Simulation summary

## hexagonal WS2 (#194), freestanding sheet, layer number N = 1
PBE+D3(BJ) results
average nearest-neighbour interatomic distance: 2.411 Å
vertical height h between the lowest and highest atoms: 3.155 Å
a-axis length: 3.158 Å

## (010)-oriented orthorhombic PdSeS surface (#29), 5.9 Å slab
DFT-PBEsol results
average nearest-neighbour interatomic distance: 2.267 Å
z_max − z_min of the slab's atomic positions: 4.493 Å
shortest interatomic distance d_min: 2.266 Å

## (11-20)-oriented trigonal GeSiCSn surface (#156), 7.5 Å slab
DFT-PBE results
average nearest-neighbour interatomic distance: 2.061 Å
z_max − z_min of the slab's atomic positions: 6.919 Å
shortest interatomic distance d_min: 1.779 Å

## HfZr2CN2 (P-3m1), (10-10) surface, 8.4 Å film
DFT-PBEsol results
average nearest-neighbour interatomic distance: 2.137 Å
z_max − z_min of the slab's atomic positions: 7.109 Å
shortest interatomic distance d_min: 2.016 Å

## (001)-oriented monoclinic BiS2 surface (#12), 22.0 Å slab
DFT-PBE results
average nearest-neighbour interatomic distance: 2.430 Å
z_max − z_min of the slab's atomic positions: 22.17 Å
shortest interatomic distance d_min: 2.079 Å

## (001)-oriented monoclinic NbInO4 surface (#13), 10.4 Å slab
DFT-PBE results
average nearest-neighbour interatomic distance: 1.946 Å
z_max − z_min of the slab's atomic positions: 9.541 Å
shortest interatomic distance d_min: 1.815 Å

## (11-20)-oriented rhombohedral Al4GaSb5 surface (#160), 8.7 Å slab
DFT-PBEsol results
average nearest-neighbour interatomic distance: 2.656 Å
z_max − z_min of the slab's atomic positions: 7.172 Å
shortest interatomic distance d_min: 2.631 Å

## (100)-oriented orthorhombic InBAlAs3 surface (#44), 5.7 Å slab
DFT-PBEsol results
average nearest-neighbour interatomic distance: 2.311 Å
z_max − z_min of the slab's atomic positions: 4.745 Å
shortest interatomic distance d_min: 2.036 Å

## (11-20)-oriented trigonal ZnHgSSe surface (#156), 8.1 Å slab
DFT-PBEsol results
average nearest-neighbour interatomic distance: 2.391 Å
z_max − z_min of the slab's atomic positions: 7.020 Å
shortest interatomic distance d_min: 2.250 Å

## Pt4Ru, (001) surface slab, thickness ≈ 14 Å, indexed as {110} in the underlying cubic cell, Pd substituted for the outermost Pt
DFT-PBEsol results
average nearest-neighbour interatomic distance: 2.672 Å
vertical height h between the lowest and highest atoms: 12.15 Å
substituent–host nearest-neighbor distance in the film: 2.640 Å

## (001)-oriented orthorhombic NiGe surface, 8.6 Å slab
DFT-PBEsol results
average nearest-neighbour interatomic distance: 2.334 Å
z_max − z_min of the slab's atomic positions: 7.426 Å
shortest interatomic distance d_min: 2.325 Å

## (010)-oriented orthorhombic ZnCd2S2Se surface (#44), 6.1 Å slab
DFT-PBEsol results
average nearest-neighbour interatomic distance: 2.389 Å
z_max − z_min of the slab's atomic positions: 4.130 Å
shortest interatomic distance d_min: 2.322 Å

## (110)-oriented vacancy-ordered double perovskite PbCs2Cl6 surface (#225), 3.8 Å slab
DFT-PBE results
average nearest-neighbour interatomic distance: 2.790 Å
z_max − z_min of the slab's atomic positions: 3.586 Å
shortest interatomic distance d_min: 2.578 Å

## (001)-oriented tetragonal Au surface (#139), 5.7 Å slab
DFT-PBEsol results
remark: doubtful
average nearest-neighbour interatomic distance: 2.753 Å
shortest interatomic distance d_min: 2.753 Å

## VSnSe4 (C2/m), sheet, 2 layers
PBE+D3(BJ) results
average nearest-neighbour interatomic distance: 2.527 Å
vertical height h between the lowest and highest atoms: 8.972 Å
average interlayer spacing: 5.795 Å

## (010)-oriented monoclinic YLaO3 surface (#12), 3.8 Å slab
DFT-PBEsol results
average nearest-neighbour interatomic distance: 2.183 Å
z_max − z_min of the slab's atomic positions: 2.503 Å
shortest interatomic distance d_min: 2.094 Å

## MoPt2-type VPt2 (Immm), (100) surface, 9.6 Å film
DFT-PBE results
average nearest-neighbour interatomic distance: 2.573 Å
z_max − z_min of the slab's atomic positions: 8.073 Å
shortest interatomic distance d_min: 2.414 Å

## FePtPd2Ni2 (C2), (100) surface, 4.3 Å film
DFT-PBEsol results
average nearest-neighbour interatomic distance: 2.486 Å
z_max − z_min of the slab's atomic positions: 2.370 Å
shortest interatomic distance d_min: 2.405 Å

## (11-20)-oriented trigonal TiSi3C4 surface (#156), 6.3 Å slab
DFT-PBEsol results
average nearest-neighbour interatomic distance: 1.836 Å
z_max − z_min of the slab's atomic positions: 5.062 Å
shortest interatomic distance d_min: 1.781 Å

## (11-20)-oriented trigonal Cd2PI surface (#156), 6.5 Å slab
DFT-PBEsol results
average nearest-neighbour interatomic distance: 2.557 Å
z_max − z_min of the slab's atomic positions: 4.839 Å
shortest interatomic distance d_min: 2.424 Å

## (10-10)-oriented ZnO surface, 8.5 Å slab
DFT-PBE results
average nearest-neighbour interatomic distance: 1.925 Å
z_max − z_min of the slab's atomic positions: 6.633 Å
shortest interatomic distance d_min: 1.867 Å

## TaNbC2 (R-3m), (11-20) surface, 4.7 Å film
DFT-PBE results
average nearest-neighbour interatomic distance: 2.177 Å
z_max − z_min of the slab's atomic positions: 3.184 Å
shortest interatomic distance d_min: 2.124 Å

## MnNiTe2 (P-3m1), (10-10) surface, 6.9 Å film
DFT-PBEsol results
average nearest-neighbour interatomic distance: 2.586 Å
z_max − z_min of the slab's atomic positions: 5.726 Å
shortest interatomic distance d_min: 2.561 Å

## (11-20)-oriented trigonal Zn3SeTe2 surface (#156), 8.4 Å slab
DFT-PBEsol results
average nearest-neighbour interatomic distance: 2.495 Å
z_max − z_min of the slab's atomic positions: 6.954 Å
shortest interatomic distance d_min: 2.383 Å

## CaCO (I4mm), (100) surface, 5.4 Å film
DFT-PBEsol results
average nearest-neighbour interatomic distance: 1.659 Å
z_max − z_min of the slab's atomic positions: 4.282 Å
shortest interatomic distance d_min: 1.221 Å

## (100)-oriented orthorhombic CuCoGe2 surface (#31), 5.2 Å slab
DFT-PBEsol results
average nearest-neighbour interatomic distance: 2.303 Å
z_max − z_min of the slab's atomic positions: 3.462 Å
shortest interatomic distance d_min: 2.253 Å

## dhcp Co (P63/mmc), (0001) surface, 9.9 Å film
DFT-PBEsol results
average nearest-neighbour interatomic distance: 2.400 Å
z_max − z_min of the slab's atomic positions: 7.851 Å
shortest interatomic distance d_min: 2.388 Å

## (001)-oriented monoclinic AlMn2Sb surface (#4), 14.8 Å slab
DFT-PBE results
average nearest-neighbour interatomic distance: 2.566 Å
z_max − z_min of the slab's atomic positions: 14.23 Å
shortest interatomic distance d_min: 2.515 Å

## TiSi, (100) surface slab, approximately 10 Å thick, with Al on the outermost Si sites
DFT-PBEsol results
average nearest-neighbour interatomic distance: 2.468 Å
vertical height h between the lowest and highest atoms: 8.298 Å
substituent–host nearest-neighbor distance in the film: 2.444 Å

## BiSeCl (Pnma), (001) surface, 15.6 Å film
DFT-PBE results
remark: doubtful: this method may have relaxed the cell to another structure than the given one
average nearest-neighbour interatomic distance: 2.834 Å
z_max − z_min of the slab's atomic positions: 15.06 Å
shortest interatomic distance d_min: 2.700 Å

## (100)-oriented orthorhombic TiNb surface (#65), 9.7 Å slab
DFT-PBEsol results
average nearest-neighbour interatomic distance: 2.724 Å
z_max − z_min of the slab's atomic positions: 7.823 Å
shortest interatomic distance d_min: 2.694 Å

## (11-20)-oriented hexagonal FeNi surface (#187), 5.0 Å slab
DFT-PBE results
average nearest-neighbour interatomic distance: 2.426 Å
z_max − z_min of the slab's atomic positions: 3.665 Å
shortest interatomic distance d_min: 2.419 Å